Simulation summary

r2SCAN run on CaNiAs (P-6m2, No. 187) finished: E_f = -0.9 eV per atom
r2SCAN run on Tb3As2S (Immm, No. 71) finished: E_f = -2.0 eV per atom
PBEsol run on LiMgCdIn (F-43m, No. 216) finished: E_f = -0.2 eV per atom
r2SCAN run on sodium gallate (R-3m, No. 166) finished: E_f = -2.0 eV per atom
r2SCAN run on silver niobate (R-3, No. 148) finished: E_f = -2.1 eV per atom
r2SCAN run on Na2Al2O(BO3)2 (P-31c) finished: E_f = -2.8 eV per atom
r2SCAN run on LiHCl2 (Pmn21, No. 31) finished: E_f = -1.3 eV per atom
PBE run on BaCaOsH6 (F-43m, No. 216) finished: E_f = -0.5 eV per atom
r2SCAN run on RbSiF5 (R32, No. 155) finished: E_f = -3.4 eV per atom
HSE06 run on K2NaBF6 (Fm-3m, No. 225) finished: E_f = -2.7 eV per atom
PBEsol run on CaPdCuGe2 (I-4m2, No. 119) finished: E_f = -0.6 eV per atom
r2SCAN run on Li3AgCr2O8 (C2, No. 5) finished: E_f = -1.9 eV per atom
r2SCAN run on SrCuH3 (Pm-3m) finished: E_f = -0.4 eV per atom
r2SCAN run on NaRa(CO3)F (P-6, No. 174) finished: E_f = -2.5 eV per atom
r2SCAN run on Li2AuPS4 (P1, No. 1) finished: E_f = -0.7 eV per atom
r2SCAN+U run on Ca4Mn3O10 (Pbca) finished: E_f = -2.6 eV per atom
r2SCAN run on Ca2Mg2Hg (I4/mmm, No. 139) finished: E_f = -0.1 eV per atom
r2SCAN+rVV10 run on InSnCl3 (Pnma, No. 62) finished: E_f = -1.1 eV per atom
r2SCAN run on tetragonal strontium titanate finished: E_f = -3.5 eV per atom; vs experiment: SrTiO3 (Pm-3m): formation enthalpy -400.9 kcal/mol, or -3.477 eV/atom (298 K)
PBEsol run on boron oxide (P32, No. 145) finished: E_f = -2.4 eV per atom; vs experiment: B2O3 (hexagonal, P3121): formation enthalpy -1273.5 kJ/mol, or -2.6398 eV/atom (298 K)
r2SCAN run on LuAg2ScO4 (P2/m) finished: E_f = -2.5 eV per atom
HSE06 run on Ba2HfTiO6 (Fm-3m) finished: E_f = -3.3 eV per atom
r2SCAN run on Ti2Ir (I4/mmm, No. 139) finished: E_f = -0.8 eV per atom
r2SCAN run on sodium metavanadate (R-3, No. 148) finished: E_f = -2.5 eV per atom; vs experiment: NaVO3 (C2/c): formation enthalpy -1147.7 kJ/mol (298 K)